Compound & Space group & Case & Method & Remark & Result \\
\hline
LaAsO4 & I41/amd & - & a learned potential, Reuss's bound at 300 K, on a structure that the potential relaxed and DFT didn't & - & bulk modulus in the Reuss approximation at room temperature computed with a machine-learned force field 119.2 GPa \\
Sc3Pt2AuSnSb2 & P3m1 & (01-13) surface plane & r2SCAN & may be polar & specific surface energy 1.49 J m⁻² \\
intermetallic MgAl3 & Pm-3m & - & PBEsol & - & ωln 23.7 meV; London penetration depth λL in the clean limit 24 nm; clean-limit coherence length 2971 nm; product λ⟨ω²⟩ of EPC constant and mean square phonon frequency 281 meV² \\
hafnium sulfide HfS & P63/mmc & - & r2SCAN & - & shear modulus μ 83 GPa; Young's modulus 209 GPa \\
palladium sulfide Pd2S3 & Pmmn & - & r2SCAN+rVV10 & - & density 4.95 g/cc; energy above the lowest-energy combination of other phases 121 meV/atom; cohesive energy Ec 3.90 eV/atom \\
ZnGaO(PO4) & Pnnm & - & r2SCAN & - & density 4.24 g/cc; energy above the lowest-energy combination of other phases 79 meV/atom; cohesive energy Ec 4.83 eV/atom \\
indium sulfide In6S7 & P21/m & - & phonons at Γ and the response to a field (r2SCAN) & - & εs (AMSET input) 38.7; effective polar phonon energy 21 meV \\
hexagonal MoTe2 & - & - & DD-r2SCANH with spin-orbit coupling & - & smallest vertical gap relative to the band gap Eg, both from DD-r2SCANH 0.11 eV \\
RbBa2SiO4F & I4/mcm & - & r2SCAN & - & density 5.13 g/cc; cohesive energy Ec 5.54 eV/atom \\
barium tungsten oxide Ba2WO5 & Cmc21 & (101) surface plane & r2SCAN & perhaps lowered by a distortion & specific surface energy 0.56 J m⁻² \\
strontium hafnium sulfide SrHfS2 & P63/mmc & (10-10) surface plane & r2SCAN & - & specific surface energy 0.67 J m⁻² \\
intermetallic Sc2GaAl5 & I4mm & - & r2SCAN & - & cell volume per atom 17.3 Å³/atom \\